Relaxed structures from a DFT study of interstitial Cu at the Σ5 (310)[001] symmetric tilt grain boundary in rock-salt TiN

They can include metastable forms and reference structures, such as a clean host or a free molecule. Learned potentials proposed many of the starting structures, and made any amorphous part.

A periodic cell (CuN76Ti76), relaxed in r2SCAN with the first 16 atoms held:
153
Lattice="4.2322 6.6917 0 -4.2322 6.6917 0 0 0 26.7021" pbc="T T T"
N -2.116 6.313 0.647
N 2.116 6.313 0.647
Ti 0 6.265 0.688
Ti 0 12.957 0.688
Ti -2.116 4.108 1.06
Ti 2.116 4.109 1.06
N 0 4.242 1.181
N 0 10.934 1.181
N 0 0.896 25.522
N 0 7.588 25.522
Ti -2.116 7.455 25.643
Ti 2.116 7.455 25.643
Ti 0 2.919 26.014
Ti 0 9.611 26.014
N -2.116 9.66 26.055
N 2.116 9.659 26.055
Ti 0 2.37 2.134
N -2.116 9.023 2.091
N 2.116 9.024 2.092
Ti -0.002 9.061 2.134
N -0.001 0.309 2.575
Ti -2.117 7.019 2.565
N -0.001 7 2.575
Ti 2.115 7.019 2.566
N -2.117 4.983 3.26
Ti -0.002 4.99 3.273
N 2.115 4.984 3.264
Ti 0.001 11.682 3.273
N -0.001 2.983 4.002
Ti -2.117 9.695 4.032
N -0.001 9.675 4.002
Ti 2.115 9.693 4.033
Ti 0 0.927 4.616
N -2.117 7.648 4.632
Ti -0.001 7.619 4.616
N 2.116 7.649 4.635
N -0.001 5.633 5.294
Ti -2.117 5.657 5.329
Ti 2.115 5.661 5.331
N -0.001 12.325 5.294
N -2.117 3.64 6.002
Ti -0.008 3.624 5.963
N 2.115 3.641 5.993
Ti 0.006 10.316 5.963
N -0.003 1.623 6.646
N 0.001 8.314 6.646
Ti -2.117 8.314 6.651
Ti 2.115 8.313 6.654
N -2.117 6.289 7.286
Ti 0.004 6.304 7.314
N 2.115 6.298 7.29
Ti -0.006 12.996 7.314
Ti 2.115 4.287 7.943
Ti -2.117 4.276 7.964
N -0.003 4.298 7.996
N 0.001 10.99 7.996
N -2.117 8.982 8.644
Ti 0 2.318 8.68
Ti -0.003 9.009 8.68
N 2.115 8.975 8.671
Ti -2.117 6.923 9.239
N -0.003 0.258 9.287
N 0.001 6.949 9.287
Ti 2.115 6.907 9.259
Ti -0.016 4.939 10.041
N 2.115 4.958 10.02
Ti 0.013 11.63 10.041
N -2.117 4.938 10.053
Ti -2.117 9.702 10.601
N 0 2.941 10.714
N -0.003 9.633 10.714
Ti 2.115 9.607 10.746
N -2.117 7.509 11.096
Ti -0.04 0.873 11.182
Ti 0.039 7.565 11.183
N 2.115 7.591 11.224
Ti -2.118 5.72 12.23
N 0.011 5.692 12.185
N -0.013 12.385 12.185
Ti 2.115 5.893 12.332
N -2.118 3.627 12.698
Ti 0.045 3.603 12.654
N 2.115 3.648 12.705
Cu -2.118 8.37 12.728
Ti -0.047 10.294 12.654
Ti -0.022 0.504 14.041
N -2.117 6.936 14.005
N 2.115 7.117 14.003
Ti 0.017 7.196 14.041
Ti 2.114 9.304 14.481
N -0.006 2.519 14.63
N 0.002 9.212 14.63
Ti -2.117 9.342 14.842
N -2.118 4.403 15.486
N 2.115 4.458 15.509
Ti -0.027 4.39 15.558
Ti 0.024 11.081 15.558
Ti -2.118 6.39 15.962
N -0.004 6.438 15.97
Ti 2.114 6.4 15.976
N 0.001 13.129 15.97
Ti -0.03 1.735 16.673
N -2.117 8.445 16.687
Ti 0.027 8.427 16.673
N 2.115 8.44 16.675
N -0.005 3.74 17.416
N 0.002 10.431 17.417
Ti -2.117 3.732 17.456
Ti 2.115 3.76 17.483
N -2.117 5.76 18.037
Ti -0.005 5.792 18.033
N 2.115 5.772 18.047
Ti 0.003 12.483 18.032
N -0.004 1.072 18.711
Ti -2.118 7.749 18.695
Ti 2.115 7.738 18.733
N 0.002 7.763 18.711
Ti -0.006 3.07 19.379
N -2.117 9.746 19.419
N 2.115 9.744 19.409
Ti 0.004 9.761 19.379
Ti 2.115 5.069 20.048
Ti -2.117 5.065 20.05
N -0.002 5.066 20.056
N 0 11.758 20.056
Ti 0.002 0.369 20.737
N -2.117 7.081 20.69
Ti -0.003 7.061 20.737
N 2.115 7.079 20.699
N -0.001 2.369 21.399
Ti -2.117 9.086 21.372
N 0 9.061 21.399
Ti 2.115 9.088 21.372
Ti 0 4.342 22.077
N -2.117 4.372 22.064
N 2.115 4.372 22.064
Ti -0.001 11.033 22.077
Ti -2.116 6.403 22.668
N -0.001 6.389 22.694
Ti 2.116 6.411 22.666
N 0 13.081 22.694
Ti 0.005 1.695 23.413
N -2.116 8.378 23.426
Ti -0.005 8.386 23.413
N 2.116 8.379 23.428
Ti -2.116 3.702 24.137
N 0 3.691 24.129
Ti 2.116 3.708 24.142
N -0.001 10.383 24.129
N -2.116 5.71 24.601
Ti 0 5.746 24.556
N 2.116 5.711 24.6
Ti 0.001 12.438 24.556

A periodic cell (CuN76Ti76), relaxed in r2SCAN with the first 16 atoms held:
153
Lattice="4.2322 6.6917 0 -4.2322 6.6917 0 0 0 26.7021" pbc="T T T"
N -2.116 6.313 0.647
N 2.116 6.313 0.647
Ti 0 6.265 0.688
Ti 0 12.957 0.688
Ti -2.116 4.108 1.06
Ti 2.116 4.109 1.06
N 0 4.242 1.181
N 0 10.934 1.181
N 0 0.896 25.522
N 0 7.588 25.522
Ti -2.116 7.455 25.643
Ti 2.116 7.455 25.643
Ti 0 2.919 26.014
Ti 0 9.611 26.014
N -2.116 9.66 26.055
N 2.116 9.659 26.055
Ti 0.014 2.406 2.149
N -2.102 9.064 2.106
N 2.13 9.063 2.105
Ti 0.014 9.098 2.151
N 0.016 0.354 2.571
N 0.016 7.047 2.571
Ti -2.102 7.058 2.56
Ti 2.132 7.059 2.56
N -2.095 5.048 3.277
N 2.138 5.049 3.279
Ti 0.022 5.054 3.295
Ti 0.022 11.748 3.294
N 0.026 3.059 4.007
Ti -2.09 9.768 4.04
N 0.027 9.752 4.006
Ti 2.143 9.774 4.034
Ti 0.027 1.015 4.627
N -2.083 7.736 4.639
Ti 0.039 7.709 4.632
N 2.149 7.736 4.644
N 0.038 5.736 5.301
Ti -2.077 5.767 5.336
Ti 2.15 5.757 5.332
N 0.037 12.428 5.303
Ti 0.049 3.74 5.96
N -2.073 3.757 5.996
N 2.16 3.76 6.005
Ti 0.038 10.433 5.959
N 0.051 1.747 6.643
N 0.048 8.439 6.649
Ti -2.067 8.446 6.653
Ti 2.164 8.441 6.67
N -2.061 6.435 7.294
Ti 0.054 6.441 7.31
N 2.171 6.441 7.319
Ti 0.052 13.138 7.322
Ti -2.058 4.431 7.956
Ti 2.18 4.434 7.969
N 0.063 4.452 7.992
N 0.059 11.135 7.986
N -2.048 9.133 8.648
N 2.183 9.129 8.627
Ti 0.069 2.463 8.666
Ti 0.062 9.151 8.672
N 0.068 0.434 9.285
Ti -2.026 7.098 9.258
N 0.076 7.131 9.31
Ti 2.177 7.124 9.319
Ti 0.092 5.147 10.034
N 2.199 5.133 10.027
N -2.037 5.155 9.995
Ti 0.06 11.845 10.018
Ti 2.219 9.866 10.56
N 0.101 3.139 10.677
Ti -2.037 9.799 10.678
N 0.088 9.839 10.655
Ti 0.152 1.089 11.175
N -2.033 7.797 11.23
Ti 0.027 7.815 11.296
N 2.209 7.831 11.283
N 0.09 5.844 12.067
Ti 2.226 5.824 12.134
N 0.101 12.577 12.079
Ti -2.039 5.892 12.157
N -2.003 3.87 12.549
Ti 0.107 3.845 12.61
Ti 0.141 10.497 12.569
N 2.217 3.784 12.663
Ti 2.38 8.614 13.088
N 0.198 8.611 13.258
Ti 0.031 6.773 13.948
Ti 0.121 0.282 13.995
N 2.207 6.745 13.955
N -2.07 6.951 13.987
Ti -1.983 9.207 14.274
N 0.024 2.337 14.404
Cu 1.036 9.182 14.965
Ti -0.087 4.15 15.467
N 2.067 4.208 15.474
N -2.222 4.252 15.495
Ti -0.167 11.094 15.643
Ti -2.139 6.241 15.928
Ti 2.039 6.317 15.928
N -0.059 6.221 15.982
N -0.045 13.022 15.988
Ti -0.036 1.557 16.65
N 2.043 8.245 16.717
N -2.174 8.256 16.698
Ti -0.146 8.17 16.843
Ti -2.212 3.527 17.37
N -0.078 3.572 17.37
Ti 2.039 3.557 17.423
N -0.087 10.283 17.442
N -2.181 5.598 18.047
Ti -0.067 5.602 18.025
N 2.047 5.606 18.039
Ti -0.056 12.341 18.064
N -0.062 0.94 18.707
Ti 2.061 7.587 18.744
Ti -2.196 7.591 18.76
N -0.065 7.601 18.755
Ti -0.06 2.945 19.363
N -2.178 9.617 19.41
Ti -0.056 9.641 19.389
N 2.057 9.617 19.399
Ti -2.161 4.932 20.064
N -0.051 4.934 20.064
Ti 2.059 4.936 20.067
N -0.051 11.64 20.067
Ti -0.043 0.261 20.737
N -2.164 6.962 20.715
Ti -0.049 6.951 20.72
N 2.073 6.966 20.712
N -0.041 2.27 21.4
Ti -2.157 8.986 21.388
N -0.039 8.959 21.417
Ti 2.079 8.982 21.393
N -2.15 4.284 22.071
Ti -0.035 4.25 22.089
N 2.081 4.284 22.073
Ti -0.034 10.945 22.089
Ti -2.143 6.329 22.678
N -0.028 6.313 22.706
Ti 2.089 6.328 22.677
N -0.028 13.008 22.704
Ti -0.025 1.631 23.437
N -2.138 8.314 23.446
Ti -0.022 8.321 23.446
N 2.094 8.313 23.448
N -0.017 3.644 24.126
Ti -2.132 3.668 24.128
Ti 2.099 3.666 24.13
N -0.017 10.336 24.125
N -2.13 5.669 24.62
Ti -0.013 5.705 24.581
N 2.1 5.667 24.621
Ti -0.016 12.397 24.577

A periodic cell (CuN76Ti76), relaxed in r2SCAN with the first 16 atoms held:
153
Lattice="4.2322 6.6917 0 -4.2322 6.6917 0 0 0 26.7021" pbc="T T T"
N -2.116 6.313 0.647
N 2.116 6.313 0.647
Ti 0 6.265 0.688
Ti 0 12.957 0.688
Ti -2.116 4.108 1.06
Ti 2.116 4.109 1.06
N 0 4.242 1.181
N 0 10.934 1.181
N 0 0.896 25.522
N 0 7.588 25.522
Ti -2.116 7.455 25.643
Ti 2.116 7.455 25.643
Ti 0 2.919 26.014
Ti 0 9.611 26.014
N -2.116 9.66 26.055
N 2.116 9.659 26.055
Ti -0.001 2.388 2.142
N -2.116 9.044 2.097
N 2.116 9.044 2.098
Ti 0.001 9.08 2.142
N 0.001 0.333 2.572
Ti -2.116 7.041 2.563
N 0 7.025 2.572
Ti 2.116 7.039 2.566
N -2.116 5.017 3.269
Ti 0 5.024 3.285
N 2.116 5.016 3.268
Ti 0.001 11.716 3.285
N 0.001 3.022 4.003
Ti -2.116 9.738 4.029
N 0 9.714 4.003
Ti 2.117 9.731 4.037
Ti 0.007 0.973 4.625
N -2.115 7.693 4.638
Ti -0.006 7.664 4.625
N 2.117 7.692 4.634
Ti -2.116 5.703 5.319
N 0 5.687 5.3
Ti 2.116 5.714 5.327
N 0.001 12.379 5.3
N -2.115 3.705 6.004
Ti -0.006 3.686 5.963
N 2.117 3.702 5.993
Ti 0.007 10.377 5.963
N -0.002 1.687 6.644
N 0.003 8.379 6.644
Ti 2.117 8.382 6.641
Ti -2.115 8.379 6.658
N -2.115 6.37 7.306
Ti 0.001 6.38 7.315
N 2.117 6.365 7.287
Ti 0.001 13.072 7.315
Ti -2.115 4.361 7.97
N -0.002 4.376 7.989
Ti 2.117 4.356 7.955
N 0.003 11.068 7.989
N -2.115 9.052 8.623
N 2.117 9.057 8.648
Ti -0.006 2.387 8.671
Ti 0.008 9.078 8.671
N 0.007 0.345 9.286
Ti -2.115 7.037 9.304
N -0.005 7.037 9.286
Ti 2.118 7.01 9.251
N -2.115 5.042 10.043
Ti -0.015 5.046 10.022
N 2.117 5.069 10.009
Ti 0.016 11.738 10.021
Ti -2.115 9.792 10.559
N -0.009 3.041 10.68
N 0.011 9.732 10.68
Ti 2.117 9.708 10.693
Ti -0.077 0.976 11.182
N -2.115 7.72 11.235
Ti 0.08 7.668 11.182
N 2.117 7.696 11.217
Ti -2.114 5.733 12.147
N 0.011 5.766 12.12
N -0.008 12.458 12.12
Ti 2.117 5.807 12.202
Ti 0 3.707 12.607
N 2.117 3.788 12.567
Ti 0.003 10.4 12.606
N -2.115 3.676 12.702
Ti -2.113 8.513 12.976
N -2.115 6.788 13.944
Ti -0.072 0.374 14.008
Ti 0.073 7.065 14.009
N 2.117 7.066 13.965
Ti 2.116 9.243 14.408
N 0.061 2.4 14.518
N -0.062 9.091 14.518
Cu -2.119 9.289 15.234
N -2.116 4.276 15.475
Ti 0.011 4.27 15.532
N 2.116 4.464 15.539
Ti -0.012 10.961 15.531
Ti -2.117 6.28 15.894
Ti 2.117 6.35 15.939
N -0.002 6.324 15.951
N 0.003 13.016 15.951
Ti -0.009 1.617 16.676
Ti 0.008 8.308 16.675
N 2.116 8.348 16.669
N -2.116 8.23 16.812
Ti -2.116 3.624 17.431
N 0.005 3.648 17.397
N -0.005 10.34 17.397
Ti 2.116 3.715 17.498
N -2.116 5.659 18.037
Ti -0.009 5.706 18.024
Ti 0.01 12.398 18.024
N 2.116 5.693 18.058
N 0 0.991 18.709
Ti 2.116 7.648 18.746
N 0.001 7.683 18.709
Ti -2.116 7.643 18.751
Ti 0.002 3 19.367
N -2.116 9.673 19.421
Ti -0.002 9.692 19.367
N 2.116 9.671 19.406
Ti -2.116 4.986 20.072
N -0.001 4.997 20.056
Ti 2.116 4.999 20.085
N 0.001 11.689 20.056
Ti 0.001 0.306 20.736
N -2.116 7.01 20.712
Ti -0.001 6.998 20.737
N 2.116 7.019 20.704
N -0.001 2.312 21.404
Ti -2.116 9.03 21.382
N 0.001 9.004 21.404
Ti 2.116 9.029 21.374
N -2.116 4.32 22.073
Ti -0.005 4.287 22.085
N 2.116 4.321 22.076
Ti 0.005 10.979 22.085
N 0 6.346 22.702
Ti -2.116 6.363 22.671
Ti 2.116 6.365 22.667
N 0 13.038 22.702
Ti 0 1.655 23.439
N -2.116 8.341 23.439
Ti -0.001 8.347 23.439
N 2.116 8.342 23.436
Ti -2.116 3.683 24.131
N 0 3.664 24.127
Ti 2.116 3.685 24.131
N 0 10.356 24.127
N -2.116 5.686 24.614
Ti 0.001 5.722 24.57
N 2.116 5.688 24.61
Ti 0 12.414 24.57

A slab (CuN76Ti76), relaxed in r2SCAN with the first 16 atoms held:
153
Lattice="4.2322 6.6917 0 -4.2322 6.6917 0 0 0 38.44" pbc="T T F"
N 0.003 0.915 18.042
N 0.003 7.607 18.042
Ti -2.112 7.458 18.194
Ti 2.12 7.458 18.194
Ti 0.003 2.938 18.519
Ti 0.003 9.629 18.519
N -2.112 9.674 18.563
N 2.12 9.674 18.563
Ti 0.003 6.246 19.917
N -2.112 6.303 19.872
N 2.12 6.303 19.872
Ti 0.003 12.938 19.917
Ti -2.112 4.098 20.27
Ti 2.12 4.098 20.27
N 0.003 4.231 20.405
N 0.003 10.923 20.405
N -2.113 7.2 6.503
N 2.119 7.2 6.503
Ti 0.003 0.569 6.669
Ti 0.003 7.261 6.669
N 0.003 2.411 7.16
N 0.003 9.103 7.16
Ti -2.113 9.061 7.354
Ti 2.119 9.061 7.354
N -2.113 4.344 7.852
N 2.119 4.344 7.852
Ti 0.003 4.262 7.984
Ti 0.003 10.954 7.984
Ti -2.113 6.262 8.376
Ti 2.119 6.262 8.376
N 0.003 6.372 8.446
N 0.003 13.064 8.446
Ti 0.003 1.682 9.226
N -2.113 8.383 9.197
Ti 0.003 8.374 9.226
N 2.119 8.383 9.197
N 0.003 3.706 9.877
N 0.003 10.397 9.877
Ti -2.113 3.73 9.96
Ti 2.119 3.73 9.96
N -2.113 5.726 10.499
N 2.119 5.726 10.499
Ti 0.003 5.753 10.461
Ti 0.003 12.445 10.461
N 0.003 1.023 11.226
Ti -2.113 7.699 11.182
N 0.003 7.715 11.226
Ti 2.119 7.699 11.182
Ti 0.003 3.045 11.861
N -2.113 9.718 11.891
Ti 0.003 9.737 11.861
N 2.119 9.718 11.891
Ti -2.113 5.041 12.544
N 0.003 5.044 12.533
Ti 2.119 5.04 12.545
N 0.003 11.736 12.533
Ti 0.003 0.347 13.23
Ti 0.003 7.038 13.23
N -2.113 7.063 13.181
N 2.119 7.064 13.181
N 0.003 2.36 13.887
Ti -2.113 9.078 13.857
N 0.003 9.051 13.887
Ti 2.119 9.078 13.857
Ti 0.004 4.335 14.578
N -2.113 4.368 14.557
N 2.119 4.367 14.557
Ti 0.003 11.027 14.578
Ti -2.113 6.408 15.169
N 0.003 6.385 15.193
Ti 2.119 6.408 15.169
N 0.003 13.077 15.193
Ti 0.003 1.7 15.905
N -2.113 8.386 15.917
Ti 0.003 8.392 15.905
N 2.119 8.386 15.917
Ti -2.113 3.707 16.632
N 0.003 3.699 16.631
Ti 2.12 3.707 16.632
N 0.003 10.391 16.631
N -2.113 5.725 17.109
N 2.12 5.725 17.109
Ti 0.004 5.761 17.064
Ti 0.003 12.452 17.063
N -2.113 9.034 21.324
N 2.12 9.035 21.325
Ti 0.003 2.381 21.376
Ti 0.004 9.073 21.375
N 0.004 0.321 21.804
Ti -2.113 7.023 21.805
N 0.003 7.012 21.805
Ti 2.12 7.026 21.805
N -2.112 5.006 22.514
Ti 0.005 5.012 22.532
N 2.12 5.005 22.515
Ti 0.002 11.704 22.532
N 0.004 3.006 23.244
N 0.003 9.697 23.244
Ti -2.112 9.716 23.264
Ti 2.119 9.715 23.274
Ti 0.008 0.955 23.859
Ti -0.001 7.646 23.858
N -2.113 7.679 23.883
N 2.12 7.677 23.88
N 0.003 5.671 24.548
N 0.004 12.362 24.546
Ti -2.112 5.692 24.573
Ti 2.12 5.702 24.578
Ti 0.004 3.659 25.208
Ti 0.003 10.35 25.211
N -2.112 3.684 25.255
N 2.119 3.684 25.252
N 0.001 1.66 25.902
Ti -2.111 8.351 25.902
N 0.006 8.352 25.9
Ti 2.118 8.356 25.89
N 2.119 6.338 26.547
N -2.112 6.343 26.559
Ti 0.004 6.353 26.574
Ti 0.003 13.041 26.568
Ti -2.107 4.323 27.237
N 0.002 4.331 27.211
N 0.004 11.025 27.21
Ti 2.113 4.322 27.25
N -2.112 9.026 27.904
N 2.12 9.028 27.933
Ti -0.008 2.36 27.974
Ti 0.016 9.055 27.965
Ti -2.129 7.037 28.511
Ti 2.133 7.018 28.488
N 0.004 0.331 28.582
N 0.002 7.019 28.573
Ti -0.015 4.998 29.211
N 2.117 5.001 29.246
Ti 0.019 11.693 29.204
N -2.114 5.012 29.256
Ti -2.098 9.634 29.905
N -0.007 2.995 29.969
Ti 2.11 9.573 30.033
N 0.009 9.684 29.97
Ti -0.024 0.891 30.539
Ti 0.023 7.572 30.489
N 2.119 7.627 30.585
N -2.095 7.665 30.564
Ti 2.098 5.637 31.12
Ti -2.102 5.681 31.144
N 0.007 5.69 31.286
N -0.005 12.376 31.262
Ti -0.044 3.794 31.774
Ti 0.019 10.523 31.764
N -2.116 3.793 31.904
N 2.154 3.787 31.992
Cu -2.325 8.607 32.262

A slab (CuN76Ti76), relaxed in r2SCAN with the first 16 atoms held:
153
Lattice="4.2322 6.6917 0 -4.2322 6.6917 0 0 0 38.44" pbc="T T F"
N 0.003 0.915 18.042
N 0.003 7.607 18.042
Ti -2.112 7.458 18.194
Ti 2.12 7.458 18.194
Ti 0.003 2.938 18.519
Ti 0.003 9.629 18.519
N -2.112 9.674 18.563
N 2.12 9.674 18.563
Ti 0.003 6.246 19.917
N -2.112 6.303 19.872
N 2.12 6.303 19.872
Ti 0.003 12.938 19.917
Ti -2.112 4.098 20.27
Ti 2.12 4.098 20.27
N 0.003 4.231 20.405
N 0.003 10.923 20.405
Cu -0.012 11.663 5.348
N -2.073 7.204 6.543
N 2.08 7.204 6.543
Ti 0.003 0.479 6.645
Ti 0.004 7.272 6.683
N 0.003 2.41 7.132
N 0.003 9.089 7.185
Ti -2.156 9.062 7.338
Ti 2.162 9.061 7.339
N -2.101 4.342 7.88
N 2.108 4.343 7.88
Ti 0.003 10.986 7.873
Ti 0.003 4.259 7.99
Ti -2.095 6.273 8.393
Ti 2.101 6.272 8.393
N 0.003 6.377 8.457
N 0.003 13.064 8.452
Ti 0.003 1.681 9.211
N -2.116 8.39 9.195
Ti 0.003 8.394 9.235
N 2.122 8.39 9.195
N 0.003 3.706 9.877
N 0.003 10.406 9.868
Ti -2.145 3.729 9.954
Ti 2.151 3.729 9.954
N -2.113 5.727 10.502
N 2.12 5.727 10.502
Ti 0.003 5.757 10.475
Ti 0.003 12.437 10.455
N 0.003 1.021 11.223
Ti -2.123 7.705 11.186
N 0.003 7.717 11.226
Ti 2.129 7.705 11.186
Ti 0.003 3.045 11.86
N -2.113 9.72 11.889
Ti 0.003 9.731 11.867
N 2.12 9.72 11.889
Ti -2.109 5.04 12.54
N 0.003 5.043 12.536
Ti 2.116 5.04 12.539
N 0.003 11.734 12.534
Ti 0.003 0.347 13.231
Ti 0.003 7.038 13.226
N -2.114 7.064 13.181
N 2.121 7.064 13.181
N 0.003 2.36 13.887
N 0.003 9.05 13.892
Ti -2.114 9.08 13.855
Ti 2.121 9.08 13.855
Ti 0.003 4.334 14.578
N -2.113 4.367 14.557
N 2.12 4.367 14.557
Ti 0.003 11.027 14.579
Ti -2.113 6.406 15.168
N 0.003 6.385 15.193
Ti 2.119 6.406 15.168
N 0.003 13.077 15.192
Ti 0.003 1.7 15.905
N -2.112 8.386 15.918
Ti 0.003 8.393 15.906
N 2.119 8.386 15.918
Ti -2.114 3.707 16.635
N 0.004 3.699 16.63
Ti 2.121 3.706 16.635
N 0.003 10.391 16.631
N -2.112 5.724 17.109
N 2.119 5.724 17.109
Ti 0.004 5.76 17.064
Ti 0.003 12.452 17.063
N -2.112 9.035 21.326
N 2.12 9.035 21.326
Ti 0.004 2.382 21.377
Ti 0.004 9.074 21.377
N 0.004 0.321 21.803
Ti -2.112 7.025 21.807
N 0.004 7.013 21.803
Ti 2.12 7.025 21.807
N -2.112 5.006 22.516
Ti 0.004 5.012 22.53
N 2.12 5.006 22.516
Ti 0.004 11.704 22.531
N 0.004 3.006 23.245
N 0.004 9.698 23.244
Ti -2.112 9.717 23.269
Ti 2.12 9.717 23.269
Ti 0.004 0.956 23.858
Ti 0.004 7.648 23.858
N -2.112 7.679 23.88
N 2.12 7.679 23.88
N 0.004 5.672 24.549
N 0.004 12.363 24.549
Ti -2.112 5.698 24.578
Ti 2.12 5.698 24.578
Ti 0.004 3.658 25.206
Ti 0.004 10.35 25.206
N -2.112 3.684 25.255
N 2.12 3.684 25.255
N 0.004 1.665 25.904
Ti -2.112 8.352 25.892
N 0.004 8.356 25.904
Ti 2.12 8.352 25.892
N -2.112 6.338 26.544
N 2.12 6.338 26.544
Ti 0.004 6.357 26.575
Ti 0.004 13.049 26.575
N 0.004 4.335 27.21
N 0.004 11.027 27.21
Ti -2.112 4.32 27.255
Ti 2.12 4.32 27.255
N -2.112 9.037 27.937
N 2.12 9.037 27.937
Ti 0.004 2.374 27.975
Ti 0.004 9.065 27.975
Ti -2.112 7.042 28.476
Ti 2.12 7.042 28.476
N 0.004 0.326 28.559
N 0.004 7.018 28.559
N -2.112 5.003 29.239
Ti 0.004 4.995 29.209
N 2.12 5.003 29.239
Ti 0.004 11.686 29.209
N 0.004 2.993 29.99
N 0.004 9.684 29.99
Ti -2.112 9.574 30.059
Ti 2.12 9.574 30.059
Ti 0.004 0.883 30.452
Ti 0.004 7.574 30.452
N -2.112 7.656 30.585
N 2.12 7.656 30.584
Ti -2.112 5.681 31.082
Ti 2.12 5.681 31.082
N 0.004 5.723 31.276
N 0.004 12.415 31.276
Ti 0.004 3.881 31.766
Ti 0.004 10.573 31.766
N -2.112 3.82 31.933
N 2.12 3.82 31.933
